Computed values

## H adsorbed on clean Ru(0001), coverage 1.3 nm⁻², 0.76 nm² surface cell
r²SCAN+rVV10 results
mean Bader charge (added H bonded to 3 Ru, in an fcc hollow): -0.29 e
mean H-Ru bond length (added H bonded to 3 Ru, in an fcc hollow): 1.899 Å